Crystal  Space group  Case  Method  Remark  Result
PtInTl  F-43m  lattice parameters set to PtInAl values  r2SCAN  -  density of states within about 0.2 eV of the Fermi energy 0.325 states/eV per atom; avg. Fermi velocity v_F 12.77 10⁵ m/s
ordered GaSe0.5S0.5  P3m1  ε_[11-20] = +2%, uniaxial  HSE06@PBE  -  calculated energy gap 1.5 eV
GeSi2O6  C222  ε_[001] = +2%, uniaxial  LDA  -  strain energy 1.349 meV/atom; axial stress under uniaxial loading (tensile positive) 1.612 GPa
Mg4SnSiO8  F-43m  -1.5% (001) biaxial strain  PBE  -  electron band mass 0.33 m_e
CdHgCl4  P-4m2  -  PBE+D3(BJ)  doubtful  c lattice constant 8.142 Å
Li3PSeS3  Ama2  -  LDA  doubtful  hole conductivity effective mass (directional harmonic mean) 1.002 m_e
Al3AsSb2  P3m1  -  PBEsol  -  G_VRH 30.40 GPa; Hill-averaged Young's modulus 77.68 GPa; C11 102.0 GPa; C12 39.61 GPa; C13 29.89 GPa
ordered MoSe1.25Te0.75  P3m1  -  PBE0@PBE  -  calculated energy gap 1.5 eV
B5P3As2  R3m  +3% uniaxial strain along [0001], other dimensions held  PBEsol  -  strain energy 12.58 meV/atom; axial stress under uniaxial loading (tensile positive) 10.68 GPa
Au2In3Sn  R3m  -  PBE  -  density of states within about 0.2 eV of the Fermi energy 0.357 states/eV per atom
TaNbC  P3m1  P3m1 ordering, 50% unlike pairs  r2SCAN  -  lattice constant a 3.123 Å; c lattice constant 14.89 Å; D_calc 11.32 g/cm3; mean distance to the closest neighbouring atom 2.192 Å
PbZrO3  Amm2  -  r2SCAN  -  formation energy from the elements -2.8 eV atom⁻¹
Pt2AgZn  Pmmm  +2% (100) biaxial strain  optB88-vdW  doubtful  strain energy 7.849 meV/atom
hcp Re  P6_3/mmc  +1% (11-20) biaxial strain  LDA  doubtful  avg. Fermi velocity v_F 5.053 10⁵ m/s
CaFe2P2  I4/mmm  lattice parameters set to BaFe2P2 values  PW91  -  density of states within about 0.2 eV of the Fermi energy 0.587 states/eV per atom
CuAlCl4  P2/m  -  optB88-vdW  doubtful  hole conductivity effective mass (directional harmonic mean) 4.787 m_e
Ba3NiV2O9  P6_3/mmc  -  r2SCAN  -  largest atomic spin magnetic moment 1.680 Bohr magnetons
Ru2TiAl3  Pmmm  -  PBE  -  density of states within about 0.4 eV of the Fermi energy 0.582 states/eV per atom
ZrMoSi2  R-3m  -  PBE  -  calculated energy gap 0.0 eV
AlGa5Se6  -  isolated sheet, biaxial strain ε_∥ = +0.75%  r2SCAN  -  calculated energy gap 2.2 eV
W6C5  C2/m  ε_[100] = +1.5%, uniaxial  LDA  doubtful  strain energy 3.925 meV/atom
Ga6N5P  P-6m2  -  PBE+D3  doubtful: the gap is so narrow that the bands may be inverted  electron band mass 0.14 m_e
Mn2Sb2Te5  P-3m1  ferromagnetic (10-11) sheets with alternating magnetization  r2SCAN  -  largest atomic spin magnetic moment 4.314 Bohr magnetons
ordered Hf0.6Zr0.4Se2  P-3m1  -  MACE-MPA-0+D3(BJ) (machine-learned potential)  -  B_0 31 GPa
CrRuCl3Br3  R3  -  rev-vdW-DF2  -  magnetic moment per atom 0.2 μB/atom
MoTaSi2  R-3m  -  PBE  -  mean ρ_0 × λ over crystal directions 8.050 10⁻¹⁶ Ω m²; basal-plane ρλ 8.131 10⁻¹⁶ Ω m²; ρ × λ parallel to the c axis 7.893 10⁻¹⁶ Ω m²; Poisson's ratio (Voigt–Reuss–Hill average) 0.388; v_L (polycrystal) 5.111 km/s; polycrystalline transverse sound velocity 2.190 km/s
SnWO5  Amm2  on the lattice of VWO5  PBEsol  -  mean distance to the closest neighbouring atom 1.854 Å; avg. NN distance at the Sn site (6 neighbors) 1.990 Å
ZrSn3S8  R-3m  -  GLLB-SC  -  hole conductivity effective mass (directional harmonic mean) 1.057 m_e
Ca3SO6  Cmcm  pressure: 2 GPa  HSE06@PBE  -  calculated energy gap 3.6 eV
γ-Ge3N4  Fd-3m  -0.75% (001) biaxial strain  PBE+D3(BJ)  -  calculated energy gap 2.0 eV
ordered TiSi0.5Ge0.5  P2/m  -1.5% (001) biaxial strain  r2SCAN  -  density of states within about 0.2 eV of the Fermi energy 0.488 states/eV per atom
fluorite-type NiSi2  -  ε_[001] = -1.5%, uniaxial  GFN1-xTB (tight binding)  without LO-TO splitting  highest-frequency Γ mode without LO–TO splitting 209 cm-1